First-principles data

Calculations on an O atom (bonded to 2 Si at 1.64 Å with an angle of 147°; 1.6 Å from the defect's centre; at the Si0.75Ge0.25/SiO2 interface at the channel's lower face) at a Si dangling bond (backed by two Ge and one O) (charge 0; spin moment 1 μB; 0.4 Å into the Si0.75Ge0.25 from the Si0.75Ge0.25/SiO2 interface at the channel's lower face) in a stack of HfO2/SiO2 on Si0.75Ge0.25(001) strained to Si with HSE (remark: one small model of the interface; the alloy is an ordered stand-in) yield an intrinsic-atomic-orbital (IAO) charge of O (ground state) of -0.89 e.
Calculations on an O atom (bonded to 3 Si at 1.72 to 1.81 Å; 4.6 Å from the defect's centre; 3.0 Å into the amorphous SiO2 from the interface at the Ga face (0001) of GaN) at an O vacancy (charge +2; 1.2 Å into the amorphous SiO2 from the interface at the Ga face (0001) of GaN) in a stack of slab of GaN with SiO$_2$-covered polar faces with HSE (remark: one small model of the interface; atoms move off their sites) yield an intrinsic-atomic-orbital (IAO) charge of O (ground state) of -0.85 e.
With HSE, we obtain for an O atom (bonded to 3 Zn at 1.91 to 2.07 Å and 1 Ga at 1.94 Å; 2.8 Å into the amorphous InGaZn4O7 from the interface) in a stack of a-HfO$_2$/a-InGaZn$_4$O$_7$ stack (remark: one small model of the interface) an intrinsic-atomic-orbital (IAO) charge of O (ground state) of -1.21 e.
With HSE, we obtain for an O atom (bonded to 1 Si at 1.59 Å and 1 Hf at 1.95 Å with an angle of 122°; 1.0 Å into the amorphous HfO2 from the SiO2/HfO2 interface nearest the channel's lower face) in a stack of Al-doped HfO2/SiO2 on Si(001) (remark: one small model of the interface) an intrinsic-atomic-orbital (IAO) charge of O (ground state) of -0.83 e.
Calculations on an O atom (bonded to 2 Zr at 1.93 to 1.94 Å with an angle of 157°; 1.2 Å into the amorphous ZrO2 from the interface) in a stack of a-ZrO$_2$/a-SiO$_2$ stack with HSE (remark: one small model of the interface) yield an intrinsic-atomic-orbital (IAO) charge of O (ground state) of -0.73 e.
With HSE, we obtain for an O atom (bonded to 1 Zn at 1.94 Å, 1 Hf at 2.09 Å and 1 In at 2.22 Å; 1.5 Å into the amorphous In3GaZn2O8 from the interface) in a stack of a-HfO$_2$/a-In$_3$GaZn$_2$O$_8$ stack (remark: one small model of the interface) an intrinsic-atomic-orbital (IAO) charge of O (ground state) of -0.99 e.
With HSE, we obtain for an O atom (bonded to 1 Si at 1.57 Å and 1 Zr at 2.01 Å with an angle of 125°; 0.2 Å into the amorphous Hf0.5Zr0.5O2 from the SiO2/Hf0.5Zr0.5O2 interface nearest the channel's upper face) in a stack of (001) silicon with Hf$_{0.5}$Zr$_{0.5}$O$_2$ over an interlayer of SiO$_2$ (remark: one small model of the interface) an intrinsic-atomic-orbital (IAO) charge of O (ground state) of -0.86 e.
Calculations on an O atom (bonded to 2 Si at 1.62 to 1.65 Å with an angle of 133°; 1.6 Å from the defect's centre; 3.0 Å into the amorphous SiO2 from the interface) at a Si dangling bond (backed by three O) (charge 0; spin moment 1 μB; 3.6 Å into the amorphous SiO2 from the interface) in a stack of SiO$_2$/Si(001) (model 3) with HSE (remark: one small model of the interface) yield an intrinsic-atomic-orbital (IAO) charge of O (ground state) of -0.91 e.
Calculations on an O atom (bonded to 1 Si at 1.68 Å and 2 Hf at 2.20 to 2.23 Å; 4.1 Å from the defect's centre; at the interface) at an O vacancy with added 2 H (charge +4; 0.9 Å into the amorphous SiO2 from the interface) in a stack of m-HfO$_2$(001)/a-SiO$_2$ heterostructure with HSE (remark: one small model of the interface; includes a wider rearrangement of the stack; atoms move off their sites; the passivant doesn't stay bonded at the defect; the defect has rebonded away from its first site) yield an intrinsic-atomic-orbital (IAO) charge of O (ground state) of -0.87 e.
With HSE, we obtain for an O atom (bonded to 2 Al at 1.75 to 1.84 Å and 1 In at 2.23 Å; 1.3 Å into the amorphous Al2O3 from the interface) in a stack of a-Al$_2$O$_3$/a-InGaZn$_4$O$_7$ stack (remark: one small model of the interface) an intrinsic-atomic-orbital (IAO) charge of O (ground state) of -0.89 e.
Calculations on an O atom (bonded to 2 Si at 1.60 to 1.61 Å with an angle of 123°; 5.7 Å into the amorphous SiO2 from the interface) in a stack of SiO2 on Ge(001) with HSE (remark: one small model of the interface) yield an intrinsic-atomic-orbital (IAO) charge of O (ground state) of -0.91 e.
Calculations on an O atom (bonded to 2 Si at 1.62 to 1.68 Å with an angle of 117°; 3.1 Å from the defect's centre; 0.4 Å into the amorphous SiO2 from the interface) at a Ge dangling bond (backed by two Si and one Ge) (charge 0; spin moment 1 μB; 1.4 Å into the Si0.5Ge0.5 from the interface) in a stack of SiO$_2$ on unstrained Si$_{0.5}$Ge$_{0.5}$(001) with HSE (remark: one small model of the interface; the alloy is an ordered stand-in) yield an intrinsic-atomic-orbital (IAO) charge of O (ground state) of -0.90 e.